the aqueous reaction H2O + Ga(OH)2(OGaF2(H2O))(H2O) → GaF2(OH)(H2O) + Ga(OH)3(H2O), undissociated molecules at 1 mol/L in pure water, no explicit solvent
functional: ωB97M-V/SMD//B3LYP-D4
remark: checked against only a few measurements
Gibbs energy of reaction at 25 °C: 35.7 kJ/mol
electronic energy of reaction: 61.7 kJ/mol

W(110) (clean surface), reaction HfCp(NMe2)3 → C11H22HfN3* + H* (by C-H scission; HfCp(NMe2)3 = (cyclopentadienyl)tris(dimethylamido)hafnium) at a full inhibitor layer of diethyl sulfide (bound by Et2S → C2H5S* + C2H5*; 2.7 per nm²), less one molecule per cell,, 1.48 nm² cell, gas at 10 Pa
functional: transition-state theory on rev-vdW-DF2//r2SCAN+rVV10
remark: not checked against measurements; an unconfirmed saddle; assumes that the H is carried off; the inhibitors move aside, over an unknown barrier; with estimated vibrations
log10 of the net rate per site in s⁻¹, ignoring competing reactions (150 °C): 1.6
log10 of the net rate per site in s⁻¹, ignoring competing reactions (250 °C): -0.1
log10 of the net rate per site in s⁻¹, ignoring competing reactions (350 °C): -1.2

intermediate in the gas-phase reaction RhCl(PF3)2 + SiH2Cl2 → Rh(SiHCl2)(PF3)2 + HCl, singlet, whose only reacting bonds are the old Rh-Cl and the new Rh-Si
functional: ωB97X-D3(BJ)
H-Cl distance (bond that the reaction forms): 3.83 Å
H-Cl Mayer bond order (bond that the reaction forms): 0.04

SiO2 film on the Si(001) substrate in model 4, O atom (bonded to 1 Si at 1.53 Å; 0.0 Å from the defect's centre; 7.5 Å into the amorphous SiO2 from the interface) at an O dangling bond (backed by one Si) (charge -1; 7.5 Å into the amorphous SiO2 from the interface) in a stack
functional: HSE06 ΔSCF
remark: atoms' shifts narrowly missed their lab check; one small model of the interface
core-level O 1s binding-energy shift (relative to the same atom without the defect): -5.49 eV

bare Cu(111), HfCl4 adsorbed on a full inhibitor layer of 1,3-dimethylimidazol-2-ylidene (bound by IMe → C5H7N2* + ½ H2; 3.4 per nm²), 1.48 nm² cell
functional: optB88-vdW//r2SCAN+rVV10
remark: not checked against measurements; the adsorbed precursor has a lower state, perhaps behind a barrier
molecular adsorption energy (negative if bound): -0.80 eV

isolated system of one neutral potassium atom and one neutral bismuth atom, lowest electronic state found, head-on collision, by centre-of-mass energy
functional: scalar-relativistic MP2
remark: not checked against measurements; lacks spin-orbit coupling, which matters here
distance of closest approach (at 1 eV): 2.465 Å
distance of closest approach (at 3 eV): 2.203 Å
distance of closest approach (at 10 eV): 1.831 Å
distance of closest approach (at 30 eV): 1.517 Å
distance of closest approach (at 100 eV): 1.185 Å

amorphous InGaZnO4 of low density (4.75 g/cm³), O atom (bonded to 2 Ga and 1 Zn; 3.25 Å from the defect) at an O vacancy (charge 0; the missing O was bonded to 1 In and 2 Ga; nearest metals In at 1.6 Å, Ga at 1.6 Å, Ga at 2.5 Å, Ga at 3.3 Å and Ga at 3.6 Å)
functional: HSE06 on r2SCAN geometries
remark: such values missed their lab check; a learned potential made the glass; includes a lasting rearrangement of the glass
quadrupole coupling C_Q of ¹⁷O: 4.89 MHz

substitutional hafnium impurity on a host site 3.9 Å below the stepped (10-15) face of ruthenium
functional: rev-vdW-DF2
remark: this method missed its lab check on pure metals
substitution energy (Hf taken from solid Hf, Ru returned to solid Ru): -0.90 eV

SiOCH model surface of methylated a-SiO2 (2.8 Si-CH3/nm², 1.4 OH/nm²), reaction O-H* + TiCl4 → O-TiCl3* + HCl, 1.45 nm² cell
functional: ωB97M-V//r2SCAN+rVV10
remark: not checked against measurements; one patch of a glass that a learned potential made; the slab may have a lower form
reaction energy (from the separated reactants to the adsorbed products): -0.61 eV
reaction energy (from the separated reactants to the separated products): -0.30 eV
desorption energy of the gaseous product: 0.31 eV

Cr-alloyed Rh(111), with a top-layer Cr fraction of 0.25
functional: PBEsol
remark: the added element's arrangement is assumed
d-band centre of top-layer Cr relative to the Fermi level: -0.08 eV
d-band centre of top-layer Rh relative to the Fermi level: -1.85 eV

aqueous equilibrium [SbF3(OH)]⁻ + HF ⇌ [SbF4(H2O)]⁻
functional: ωB97M-V/SMD//B3LYP-D4 with 12 explicit outer waters
remark: not checked against measurements, and ωB97M-V/SMD's mean absolute error on binding constants is 1.8 log units
log10 of the equilibrium constant at 25 °C: 6.5
standard Gibbs energy of reaction at 25 °C: -36.9 kJ/mol

an O vacancy with added Cl near the interface of amorphous SiO2 on amorphous InGaZnO4 (model 2), 1.2 Å into the amorphous InGaZnO4 from interface 1
functional: r2SCAN
remark: one site in one model; not checked against measurements
binding energy (positive if bound) relative to a free Cl atom (charge +1 before and after): 4.29 eV